{"formula": "4H-SiC", "case": "Ar_i migration, neutral", "xc": "hybrid DFT (HSE06)", "remark": "At the highest saddle the closed shell isn't the lowest electronic state", "energy barrier for migration within the (0 0 1) plane [eV]": 2.13}
{"formula": "Cu2InGaTe4", "sg": "I-42m", "case": "Cu migration by the interstitial mechanism, charge: 1, path: the easiest", "xc": "r2SCAN+rVV10 on a learned potential's paths", "activation energy for migration [eV]": 0.18}
{"formula": "zircon-type ZrSiO4", "case": "F_i migration, -1 charge state", "xc": "hybrid DFT (HSE06)", "migration energy (Em) parallel to [0 0 1] [eV]": 0.06}
{"formula": "hexagonal La2O3", "case": "Ru_i migration, +2 charge state", "xc": "DFT (r2SCAN)", "remark": "If the spin changes on the way, to 2 unpaired electrons, the barrier in r2SCAN could be as low as 2.71 eV; If the spin changes on the way, to 2 unpaired electrons, the barrier in HSE06 could be as low as 2.69 eV", "energy barrier for migration within the (0 0 1) plane [eV]": 3.31, "3D migration energy Em (upper bound) [eV]": 3.86}
{"formula": "Si", "case": "H_i migration, -1 charge state", "xc": "hybrid DFT (HSE06)", "migration barrier in all three dimensions [eV]": 0.46}
{"formula": "GaAs", "case": "Al migration by the vacancy mechanism, zinc-blende, on Ga's site, paired with a vacancy of Ga, charge -3", "xc": "RPA+ on HSE06's orbitals", "remark": "this method missed its lab check", "migration barrier in all three dimensions [eV]": 2.04}
{"formula": "HfO2", "case": "O migration by the vacancy mechanism, monoclinic, charge +2", "xc": "RPA+ on HSE06's orbitals", "remark": "not checked against measurements", "Em (second-shortest jump, 2.57 Å) [eV]": 0.38}
{"formula": "θ-Al2O3", "case": "P_i migration, +5 charge state", "xc": "hybrid DFT (HSE06)", "remark": "r2SCAN's barrier changed by +0.41 eV from the smaller supercell to the larger, so it may not be converged in the cell's size; In r2SCAN a form with the displaced host atom further from the guest, or the host further rearranged, lies up to 0.6 eV below the lowest compact form; r2SCAN's value in the smaller cell, where this and the later corrections are taken, differs from the larger cell's by 0.35 eV; this method missed its lab check", "energy barrier to migration along [0 1 0] [eV]": 2.86}